[PBEsol ΔSCF on r2SCAN+rVV10 geometries] α-cristobalite SiO2(101) with 4.9 single silanols per nm², N atom (in C4H11N2Sb; bonded to 2 C and Sb) of the adsorbed product of the step O-Sb(NMe2)2* + H → O-Sb(NMe2)(NMeCH2)* + H2 (earlier: Sb(NMe2)3 binds at O-H and loses NMe2 as HNMe2), coverage 0.61 per nm² (remark: not checked against measurements; the product may have lower forms; less sure, as electrons probably drifted into a level that the hole pulls down): core-level N 1s binding-energy shift (relative to N bonded to 2 C and Sb in gaseous Sb(NMe2)3) = 1.41 eV
[r2SCAN] monoclinic ZrO2, gallium replacing zirconium next to niobium replacing zirconium, energetically preferred configuration in each charge state (remark: the pair may not be bound; the supercell may bias an open shell's anisotropy; not checked against measurements): change in formation energy per unit tensile biaxial strain in the (001) plane for charge state -2 with the Fermi level at the valence band maximum = 44 meV/%, dE^f/dε under [100] uniaxial tension, charge state -2, EF = EV = -69 meV/%
[harmonic transition-state theory on r2SCAN+rVV10//rev-vdW-DF2] the reaction Al(CH3)2Cl2* → Al(CH3)Cl2* + CH3* on Al-terminated NiAl(100) (remark: the same calculation in rev-vdW-DF2 missed its lab check on barriers; the barrier may be too low, as DFT didn't follow the whole path): log10 of the forward rate constant in s⁻¹ at 200 °C = 10.8, log10 of the forward rate constant in s⁻¹ at 300 °C = 10.7, log10 of the forward rate constant in s⁻¹ at 400 °C = 10.6, lg(k_rev/s⁻¹) at 300 °C, site-normalised, unit coverages = 2.0
[r2SCAN] diamond cubic Si (Fd-3m), Al on Si's site next to S on Si's site, in its lowest form at each charge: ε(+1/0) − Ev = 0.57 eV, ∂(ε(+1/0) − E_VBM)/∂P = 4 meV/GPa, pressure coefficient of the energy separation from the (+1/0) level up to the CBM = -22 meV/GPa
[HSE06] rutile SnO2 (P42/mnm), C on O's site, net spin 0 μB at charge +4 and 1 μB at charge +3, in a metastable form at charge +4 and +3 (remark: it has rearranged away from the named sites; one charge is never the lowest (negative U); the same atoms are lower as another defect; from an extrapolated curve; such values missed their lab check): lattice relaxation energy in charge state +3, starting from the relaxed structure of charge state +4 = 1.31 eV, Huang–Rhys factor in charge state +3, starting from the geometry of charge state +4 = 39
[rev-vdW-DF2] bare CoSi2(111), ending in a Si-Co-Si trilayer, ordered monolayer of the carboxylic acid C13H26O2 (R-COOH → RCOO* + ½ H2, R = dodecyl), 5.47 molecules per nm², 2 per cell (remark: includes a rearrangement of the surface): count of tail torsion angles in the gauche state = 0 per cell, mean molecule–substrate bond count = 1.5 per molecule, average O(molecule)–Si(surface) bond distance = 1.80 angstrom
[HSE06 on r2SCAN+rVV10 geometries] t-phase HfO2 (P42/nmc) with 12.5% Eu (cation-site basis) and 3.12% compensating O vacancies (O-site basis), σ = 0, single SQS configuration, Hf28Eu4O62 (remark: not checked against measurements; the tetragonal cell is distorted, and is tetragonal only on average; 4f levels left out): calculated electronic band gap (counting any defect levels) = 5.93 eV
[PBEsol] diffusion of the pair of substitutional Si and a vacancy on Ta sites along the (11-21) twin boundary in WC-type TaN (remark: not checked against measurements): migration activation energy Ea,m parallel to [1-100] = 3.00 eV, migration activation energy Ea,m parallel to [11-2-6] = 3.00 eV
[optB88-vdW//rev-vdW-DF2] adsorbed NH3 → adsorbed NH2 + adsorbed H on Ir(111) bearing 2.5 Me-amd ligands per nm², 1.61 nm² cell, Me-amd: N,N'-dimethylacetamidinate (remark: the same calculation in rev-vdW-DF2 missed its lab check on clean surfaces' barriers): forward activation barrier from the adsorbed reactant = 1.09 eV, activation energy of the reverse reaction from the separately adsorbed products = 0.89 eV
[transition-state theory on PBEsol] a single Fe adatom at an A step (with a square microfacet) of Pt(111) (remark: the same calculation in r2SCAN+rVV10 missed its lab check on barriers): Γ_edge per path for hops along the step foot at 25 °C = 0.018 s⁻¹, Γ_edge per path for hops along the step foot at 100 °C = 15 s⁻¹, Γ_edge per path for hops along the step foot at 250 °C = 33000 s⁻¹, Γ_edge per path for hops along the step foot at 400 °C = 2.3e+06 s⁻¹
[DD-PBE0 on HSE06 geometries] HfSiO4 (I41/amd, tetragonal), aluminum replacing silicon next to the oxygen vacancy, charge 0, spin 1/2, about Cs symmetry, nucleus: O with 1 Si at 1.65 Å and 2 Hf at 2.15 to 2.24 Å, 3.85 Å from the atom with the most spin (remark: the sign means little, as η is near 1): oxygen-17 quadrupole coupling constant (QCC) = 3.52 MHz
[r2SCAN] an O vacancy with added N near the interface of amorphous Al2O3 on amorphous InGaZnO4, 5.1 Å into the amorphous Al2O3 from interface 2 (remark: one site in one model; shallow levels aren't counted; the defect moves or rebonds away from this site; a nearby site is lower; a lower state of another sort isn't counted; includes a wider rearrangement of the stack; a more oxidized form may be more stable): q(EF = E_VBM), a-InGaZnO4 = 5 e
[TASK on r2SCAN geometries] 3C polytype of SiC (F-43m) with selenium substituting for 6.25% of the carbon at a dopant density of 3.0×10²¹ cm⁻³, periodic dopants in the neutral charge state, lattice vectors of the r2SCAN-relaxed undoped host, spin-orbit effects omitted (remark: not checked against measurements): number of free electrons donated by each dopant atom = 2
[r2SCAN + Kubo-Greenwood on PBEsol geometries] Ta (Im-3m, cubic), randomly distributed F interstitials, defect-to-lattice-site ratio 6.0:100, frozen ions, orientationally averaged (remark: not checked against measurements): ρ_res = 36.4 μΩ-cm, specific residual resistivity of the defects ρ0/c = 6.1 μΩ cm per % of sites
[RPBE on rescaled r2SCAN geometries] single N atom inserted into amorphous Mo2C, single cell, lowest-energy configuration, local environment Mo (2.06, 2.10, 2.11, 2.13, 2.13, 2.24 Å), no ZPE (remark: not checked against measurements; a cell of the glass isn't fully settled; a learned potential made the glass): energy of solution per solute atom at the most favorable site with respect to gas-phase N2 = -0.88 eV
[HSE06 on r2SCAN geometries] reduced-density amorphous InGaZnO4 (ρ = 4.75 g cm⁻³), In atom (neighbours O at 2.10, 2.11, 2.28, 2.29 and 2.32 Å; H at 1.90 Å; nearest metal In at 3.00 Å; 1.9 Å from the defect) at an O vacancy holding one H (charge 0; as H on metal; the missing O was bonded to 2 In and 1 Zn; nearest metals In at 1.6 Å, Zn at 2.4 Å, In at 2.4 Å, Ga at 3.0 Å and In at 3.7 Å) (remark: not checked against measurements; a learned potential made the glass; it may ionize in a larger cell; this method's Ga and In couplings were 30 to 70% too small in two measured radicals; the isotropic part lacks core polarization; this form is never the stable one in HSE06): isotropic part of the ¹¹⁵In hyperfine tensor = 747 MHz, smallest-magnitude principal value of the ¹¹⁵In hyperfine tensor = 720 MHz, intermediate-magnitude principal value of the ¹¹⁵In hyperfine tensor = 722 MHz, ¹¹⁵In A-tensor principal value (largest by absolute value) = 798 MHz
[HSE06 ΔSCF on r2SCAN+rVV10 geometries] hydroxylated α-Al2O3(0001) (15.3 bridging OH/nm²), O atom (bonded to C and Al; accepting an H bond from O; one of 3 alike) of intact adsorbed Al(OiPr)3, coverage 0.73 × 10¹⁴ cm⁻² (remark: not checked against measurements): core-level O 1s binding-energy shift (relative to O bonded to C and Al in gaseous Al(OiPr)3) = -1.39 eV
[HSE06] interstitial H near the interface of ZrO2/SiO2 on Si(001), 0.7 Å into the amorphous SiO2 from interface 1, the upper (001) face of Si against SiO2, bonded to 2 Si at charge +1, bonded to 1 Zr at charge -1 (remark: one site in one model; its rebonding leaves an atom further out short of a bond; its depth differs with its charge; this method missed its lab check): Hubbard U of the defect level, U_eff, with q = 0 as the middle charge state = -1.30 eV
[B3LYP-D4/C-PCM] first transition state in the aqueous cleavage of the In-As bond of In(OH)2(H2O)-AsH2 (a cluster model of InAs) by acetic acid, 3 further explicit waters, etchant at 1 mol/L, a path on which the metal first binds the new group; at this point: In-O forms: magnitude of the imaginary frequency ν‡ = 72 cm⁻¹
[RPBE//r2SCAN+rVV10] Ge(110) with one H on every top Ge atom after H→Cl exchange of 8.8 per nm², reaction H(surface) + HCl(g) → Cl(surface) + H2(g), A = 1.36 nm² per surface cell (remark: r2SCAN+rVV10 missed its lab check on metals): mean energy of reaction for building up this coverage from zero = -0.17 eV, ΔEr averaged over the coverage interval starting at 6.6 nm⁻² and ending at this coverage = 0.22 eV
[r2SCAN] Co (Fm-3m, cubic), substitutional-interstitial Cu-C pair (Cu on the Co site), 108-site cell, d_pair = 1.93 Å, 4 host neighbors in common, CN(C–Co) = 5: minimum C-Co distance = 1.83 angstrom
[r2SCAN] Bi2O2Se(001) surface (I4/mmm, tetragonal), anti-ThCr2Si2-type structure, 18.4 Å slab, relaxed in the 1×1 cell, a cut that shares one atomic plane's atoms between the two sides, with O outermost on both sides (remark: the clean faces are a reconstruction, which may need heat to form; may depend on the slab's thickness; may be a surface state): ionization energy from the highest occupied level = 5.44 eV
[optB86b-vdW on r2SCAN geometries] NbSi2 (P6222, hexagonal), lithium replacing silicon (remark: not checked against measurements): Li impurity formation energy, referenced to bulk Li and bulk Si = 1.13 eV
[HSE06 on r2SCAN geometries (VASP)] CdSe (P63mc, hexagonal), He interstitial at the (0001) I2 stacking fault, 0 charge state, referenced to its preferred site in the bulk (remark: not checked against measurements): E_site (1.3 Å from the fault midplane toward the cation face, neighbors: 4 Cd) = 0.120 eV
[r2SCAN+rVV10] clean Al(111) surface, band of the bend of CH bonded to two C and Ru (the 5th highest in wavenumber of 6 such; 2 modes per cell) at the reacting site after the step RuCp2 → Ru(C5H5)* + C5H5*, A_cell = 1.1 nm² (remark: not checked against measurements; the product may have lower forms): IIR per cell (E ⊥ surface) = 0.2 km/mol
[HSE06] B1 MgO, nitrogen replacing oxygen next to titanium replacing magnesium, energetically preferred configuration in each charge state (remark: not checked against measurements): ε(+1/0) − Ev = 4.06 eV, ∂(ε(+1/0) − E_VBM)/∂P = 9 meV/GPa, pressure coefficient of the energy separation from the (+1/0) level up to the CBM = 56 meV/GPa
[HSE06 ΔSCF on r2SCAN geometries] zinc-blende GaP (F-43m, cubic), antisite gallium on the phosphorus sublattice, charge -2, atom: Ga with 4 Ga at 2.33 Å, part of the defect (remark: such values missed their lab check, which had only other elements; one k-point can split like atoms by about 0.3 eV): Ga 2p binding energy shift with respect to the pristine bulk = -2.69 eV
[RPBE//rev-vdW-DF2] reaction MoH2(EtCp)2* → MoH2(cyclo[C(CHCH3)CHCHCHCH])(EtCp)* + H* on Mo(110) (remark: an adsorbate's ring lies on the surface, and has nearly left its metal; it probably has a faster way to split): forward activation barrier from the adsorbed reactant = 0.48 eV
[r2SCAN] indium zinc oxide (amorphous, 5 In per 1 Zn), In atom (bonded to 6 O; 3.18 Å from the defect) at two interstitial H from a split H2 (charge 0; as one H on metal and a hydroxyl; the metals nearest to either H are In at 1.8 Å, Zn at 2.3 Å, In at 2.6 Å, In at 2.8 Å and In at 3.2 Å) (remark: not checked against measurements; a learned potential made the glass; with the core hole its sign may differ): initial-state contribution to the In 1s binding energy shift from the average over In atoms in the defect-free film = -0.47 eV, initial-state In 1s core-level binding energy shift relative to the same atom in the defect-free structure = -0.07 eV
[DD-PBE0 on HSE06 geometries] HfO2 (Pca21, orthorhombic), scandium replacing hafnium next to the oxygen vacancy, charge +2, spin 1/2, on the O site with 3 Hf at a mean 2.10 Å, about C1 symmetry, nucleus: Hf with 7 O at 2.09 to 2.20 Å, 2.15 Å from the atom with the most spin (remark: the electron may be partly the host's own): site spin magnetisation (Voronoi-cell integration) = -0.011 electrons
[HSE06] missing O atom near the interface of amorphous La2O3 with amorphous HfO2, a-La2O3 side, 2.3 Å from interface 1, site with 4 La nearest neighbors (remark: one site in one model): net spin magnetic moment in charge state -1 = 1 μ_B, shortest distance between La atoms on opposite sides of the vacancy, charge state -1 = 3.61 angstrom, maximum on-site spin moment from Hirshfeld partitioning, on La, charge state -1 = 0.18 μ_B
[r2SCAN] IrSi (Pnma, orthorhombic), vacancy-assisted hafnium migration, at an Ir lattice site with a paired Ir vacancy, cell axes ordered b < a < c (remark: not checked against measurements): solute–vacancy binding energy (positive = attractive) = 0.37 eV